Formula & System & Method & Remark & Quadrupole coupling eQVzz/h of ²⁷Al [MHz] & Field-gradient asymmetry η & Net spin on the atom (in its Voronoi cell) [electrons] & Net s spin on the atom (in its PAW sphere) [electrons] & Net p spin on the atom (in its PAW sphere) [electrons] & Net d spin on the atom (in its PAW sphere) [electrons] \\
\hline
w-aluminum nitride & Li–Ti complex (Li$_\text{Al}$–Ti$_\text{Al}$), charge +1, spin 1, about C1 symmetry, nucleus: Al with 4 N at 1.87 to 1.90 Å, 3.18 Å from the atom with the most spin & HSE06 & the ground state is unsure & 4.50 & 0.25 & -0.001 & -0.003 & -0.005 & 0.004 \\
alpha-alumina & Mn atom occupying an Al lattice site, charge -1, spin 5/2, about C3 symmetry, nucleus: Al with 6 O at 1.85 to 1.99 Å, 3.41 Å from the atom with the most spin, mean of 3 alike & HSE06 & - & -5.44 & 0.29 & 0.003 & 0.001 & 0.001 & 0.001 \\